First-principles data

cluster of 4 gold atoms on hydroxylated monoclinic HfO2(-111) with terminal and bridging OH densities of 2.3 and 2.3 per nm², unreacted with the surface
functional: DFT-PBEsol
remark: the same calculation in r2SCAN+rVV10 missed its lab check
heaped or upright minus flat-lying energy difference: 0.48 eV

Nb_4 on clean TiC(100), unreacted with the surface
functional: DFT-PBEsol
remark: the same calculation in r2SCAN+rVV10 missed its lab check; the heaped form may be barely stable, or a saddle
heaped or upright minus flat-lying energy difference: 2.87 eV

a 5-atom Sb cluster on Ag(111), unreacted with the surface
functional: DFT-PBEsol
remark: the same calculation in r2SCAN+rVV10 missed its lab check
heaped or upright minus flat-lying energy difference: 0.98 eV

a 5-atom Sn cluster on bare ZrN(100), unreacted with the surface
functional: DFT-PBEsol
remark: the same calculation in r2SCAN+rVV10 missed its lab check
heaped or upright minus flat-lying energy difference: 0.37 eV

Nb4/MoS2 monolayer, freestanding, with 1 in 16 top S atoms vacant, unreacted with the surface
functional: rev-vdW-DF2
remark: the same calculation in r2SCAN+rVV10 missed its lab check; rests on an intact structure that is metastable against reacting with the surface; the flat form isn't level
heaped or upright minus flat-lying energy difference: 0.49 eV

2-atom Mg cluster on TiN(111) capped by 1 ML F occupying the N sites of the following layer, unreacted with the surface
functional: RPBE
remark: the same calculation in r2SCAN+rVV10 missed its lab check; an idealized termination
heaped or upright minus flat-lying energy difference: -0.16 eV

a 4-atom Ir cluster on fluorinated α-Al2O3(0001), with 15.3 bridging F per nm², unreacted with the surface
functional: r2SCAN+rVV10
remark: this method missed its lab check
heaped or upright minus flat-lying energy difference: 0.05 eV

ruthenium cluster (n = 3) on a monolayer MoTe2 support, unreacted with the surface
functional: r2SCAN+rVV10
remark: this method missed its lab check; rests on an intact structure that is metastable against reacting with the surface; the flat form isn't level
heaped or upright minus flat-lying energy difference: -0.02 eV